DFT results

the reaction TiCpCl3* → TiCpCl2* + Cl* on Al-terminated Al3Ti(110) precovered with 2.9 CH3CH(CH2)CH3 per nm², 1.4 nm² cell
functional: harmonic transition-state theory on r²SCAN+rVV10//rev-vdW-DF2
remark: the same calculation in rev-vdW-DF2 missed its lab check on clean surfaces' barriers; the layer rearranges into a higher form than its reference, and a lower one may exist; the search may have missed a lower arrangement of the layer; any barrier to entering the layer is left out; may be too fast, as any rise to the separated fragments isn't counted
log10 of the reactive uptake coefficient at 300 °C, excluding site blocking by the layer: -0.2

(CH₃)₂NNH₂(ads) → CH₃N(CH₂)NH₂(ads) + H(ads) on Ru(0001) at a CH₃ precoverage of 5.9 nm⁻², 1.02 nm² surface supercell
functional: harmonic transition-state theory on RPBE//rev-vdW-DF2
remark: any barrier to entering the layer is left out; may be too fast, as any rise to the separated fragments isn't counted
log10 of the reactive uptake coefficient at 300 °C, excluding site blocking by the layer: -15.9

decomposition of adsorbed SiH₂Cl₂ to adsorbed SiHCl₂ and adsorbed H on silicon-terminated C54 TiSi₂(111) with 5.9 preadsorbed iodine atoms per square nanometer, 1.36 nm² surface supercell
functional: harmonic transition-state theory on r²SCAN+rVV10//rev-vdW-DF2
remark: the same calculation in rev-vdW-DF2 missed its lab check on clean surfaces' barriers; the layer has a lower arrangement that the search missed; the surface itself rearranges; counts from the reactant's rearranged layer; the top may be too high, as its layer is in a higher form than the reactant's
log10 of the reactive uptake coefficient at 300 °C, excluding site blocking by the layer: -10.2

O₂* → 2 O* on Rh(111) with 2.5 nm⁻² of preadsorbed Me-amd, 1.57 nm² cell, Me-amd: N,N'-dimethylacetamidinate
functional: harmonic transition-state theory on r²SCAN+rVV10//rev-vdW-DF2
remark: the same calculation in rev-vdW-DF2 missed its lab check on clean surfaces' barriers; any barrier to entering the layer is left out; the slab's lower magnetic state isn't used
log10 of the reactive uptake coefficient at 300 °C, excluding site blocking by the layer: 0.0

elementary step Ni(CO)₄* → Ni(CO)₃* + CO* on NiSi(111) (Ni/Si termination) precovered with 3.5 CH₃ per nm², 1.16 nm² surface supercell
functional: harmonic transition-state theory on RPBE//rev-vdW-DF2
remark: the layer rearranges into a higher form than its reference, and a lower one may exist; may be too fast, as any rise to the separated fragments isn't counted
log10 of the reactive uptake coefficient at 300 °C, excluding site blocking by the layer: -18.7

the reaction (CH3)2NNH2* → N(CH3)2* + NH2* on Ir(111) precovered with 2.9 PF3 per nm², 1.03 nm² cell
functional: harmonic transition-state theory on optB88-vdW//rev-vdW-DF2
remark: the same calculation in rev-vdW-DF2 missed its lab check on clean surfaces' barriers; any barrier to entering the layer is left out; may be too fast, as any rise to the separated fragments isn't counted
log10 of the reactive uptake coefficient at 300 °C, excluding site blocking by the layer: 0.0

the reaction Co(CH2CHCH2)(CO)3* → Co(CH2CHCH2)(CO)2* + CO* on Co/Si-terminated CoSi(100) precovered with 20.5 Co per nm², 1.56 nm² cell
functional: harmonic transition-state theory on RPBE//rev-vdW-DF2
remark: may include the slab's own magnetism; the barrier may be far too high, as the top wasn't joined to the reactant; no saddle, as the path falls straight to the products; may be too fast, as any rise to the separated fragments isn't counted
reactive sticking coefficient at 300 °C (log10): 0.0

SiH₃N(CH₃)₂(ads) → SiH₂N(CH₃)₂(ads) + H(ads) on Si-terminated NbSi₂(10-12), CH₃O-precovered at 3.9 nm⁻², 1.53 nm² surface supercell
functional: harmonic transition-state theory on optB88-vdW//rev-vdW-DF2
remark: the same calculation in rev-vdW-DF2 missed its lab check on clean surfaces' barriers; the layer rearranges into a higher form than its reference, and a lower one may exist; may be too fast, as any rise to the separated fragments isn't counted
log10 of the reactive uptake coefficient at 300 °C, excluding site blocking by the layer: 0.0

reaction ScCp3* → Sc(cyclo[CCHCHCHCH])Cp2* + H* on Al/Sc-terminated Al3Sc(111) precovered with 2.5 (Cp) per nm², 2.03 nm² surface supercell
functional: harmonic transition-state theory on optB88-vdW//rev-vdW-DF2
remark: the same calculation in rev-vdW-DF2 missed its lab check on clean surfaces' barriers; the surface itself rearranges; any barrier to entering the layer is left out; only an estimate, as no saddle converged; may be too fast, as any rise to the separated fragments isn't counted
log10 of the reactive uptake coefficient at 300 °C, excluding site blocking by the layer: -1.0

the reaction AlCl3* → AlCl2* + Cl* on Al/Ni-terminated NiAl(110) precovered with 22.4 Ni per nm², 0.94 nm² cell
functional: harmonic transition-state theory on RPBE//rev-vdW-DF2
remark: may be too fast, as any rise to the separated fragments isn't counted
reactive sticking coefficient at 300 °C (log10): 0.0

HCOOH(ads) → HCOO(ads) + H(ads) on acetylacetonate-covered Mo(110) (2.3 ligands/nm²), 1.75 nm² cell, acac: acetylacetonate
functional: harmonic transition-state theory on optB88-vdW//rev-vdW-DF2
remark: the same calculation in rev-vdW-DF2 missed its lab check on clean surfaces' barriers; the layer has a lower arrangement that the search missed; any barrier to entering the layer is left out
log10 of the reactive uptake coefficient at 300 °C, excluding site blocking by the layer: 0.0

reaction AlI3* → AlI2* + I* on Al-terminated γ-TiAl(110) precovered with 3.7 CH3CH(CH3)O per nm², 1.37 nm² surface supercell
functional: harmonic transition-state theory on RPBE//rev-vdW-DF2
remark: the saddle has no imaginary mode on a rigid slab; the layer rearranges into a higher form than its reference, and a lower one may exist; the search may have missed a lower arrangement of the layer; the barrier may be too low, as DFT didn't follow the whole path; any barrier to entering the layer is left out; an earlier saddle may be higher; may be too fast, as any rise to the separated fragments isn't counted
log10 of the reactive uptake coefficient at 300 °C, excluding site blocking by the layer: -24.0

the reaction AlCl3* → AlCl2* + Cl* on Al/Co-terminated CoAl(110) precovered with 6.6 Cl per nm², 0.91 nm² cell
functional: harmonic transition-state theory on r²SCAN+rVV10//rev-vdW-DF2
remark: the same calculation in rev-vdW-DF2 missed its lab check on clean surfaces' barriers; the saddle has no imaginary mode on a rigid slab; the energy of spin polarization is rev-vdW-DF2's; the layer rearranges into a higher form than its reference, and a lower one may exist; any barrier to entering the layer is left out; the slab's lower magnetic state isn't used; may be too fast, as any rise to the separated fragments isn't counted
log10 of the reactive uptake coefficient at 300 °C, excluding site blocking by the layer: -3.2

surface reaction Ni(CH₂CHCH₂)₂_ad → Ni(CH₂CHCH₂)(CH₂CCH₂)_ad + H_ad on Si-terminated NiSi₂(111) in the presence of 15.6 coadsorbed Ni per nm², 1.15 nm² surface supercell
functional: harmonic transition-state theory on optB88-vdW//rev-vdW-DF2
remark: the same calculation in rev-vdW-DF2 missed its lab check on clean surfaces' barriers; may be too fast, as any rise to the separated fragments isn't counted
reactive sticking coefficient at 300 °C (log10): 0.0

reaction Al(iPr-amd)(CH3)2* → Al(iPr-amd)(CH3)* + CH3* on Al-terminated θ-CuAl2(001), iPr-amd: N,N'-diisopropylacetamidinate
functional: harmonic transition-state theory on optB88-vdW//rev-vdW-DF2
remark: the same calculation in rev-vdW-DF2 missed its lab check on barriers; the barrier may be too low, as DFT didn't follow the whole path
reactive sticking coefficient at 300 °C (log10): -2.0

SiH₃CH₃* → SiH₂CH₃* + H* on CoSi₂(111), Si-terminated, 0.7 iPr-DAD nm⁻² precoverage, 1.49 nm² cell, iPr-dad: 1,4-diisopropyl-1,4-diazabutadiene
functional: harmonic transition-state theory on optB88-vdW//rev-vdW-DF2
remark: the same calculation in rev-vdW-DF2 missed its lab check on clean surfaces' barriers; any barrier to entering the layer is left out; DFT didn't follow the whole path; an earlier saddle may be higher
log10 of the reactive uptake coefficient at 300 °C, excluding site blocking by the layer: -1.5

the reaction AlCl* → Al* + Cl* on Al/Rh-terminated RhAl(110) precovered with 8.9 O per nm², 1.01 nm² cell
functional: harmonic transition-state theory on r²SCAN+rVV10//rev-vdW-DF2
remark: the same calculation in rev-vdW-DF2 missed its lab check on clean surfaces' barriers; the saddle has no imaginary mode on a rigid slab; the surface itself rearranges; the layer rearranges into a higher form than its reference, and a lower one may exist; may include a further rebuilding of the surface; any barrier to entering the layer is left out
log10 of the reactive uptake coefficient at 300 °C, excluding site blocking by the layer: 0.0

reaction Ru(Me-amd)2(CO)2* → Ru(Me-amd)(CO)2* + Me-amd* on Al-terminated RuAl(100) precovered with 1.9 CH3CH(CH2)CH3 per nm², 1.61 nm² cell, Me-amd: N,N'-dimethylacetamidinate
functional: harmonic transition-state theory on RPBE//rev-vdW-DF2
remark: the barrier may be far too high, as the path may not begin at the reactant's lowest pose; DFT didn't follow the whole path; may be too fast, as any rise to the separated fragments isn't counted
log10 of the reactive uptake coefficient at 300 °C, excluding site blocking by the layer: -20.9

MoO₂Cl₂(ads) → MoOCl₂(ads) + O(ads) on Mo₃Si(110) (Si termination, Si precoverage 8.9 nm⁻²), 1.35 nm² surface supercell
functional: harmonic transition-state theory on RPBE//rev-vdW-DF2
remark: may be too fast, as any rise to the separated fragments isn't counted
reactive sticking coefficient at 300 °C (log10): -1.1

the reaction SiH3Cl* → SiH3* + Cl* on Si-terminated PtSi(011) (axes b < a < c) precovered with 17.7 Pt per nm², 1.58 nm² cell
functional: harmonic transition-state theory on rev-vdW-DF2
remark: this method missed its lab check on clean surfaces' barriers; the path may rise further; only an estimate, as no saddle converged; further bonds break past the saddle
reactive sticking coefficient at 300 °C (log10): 0.0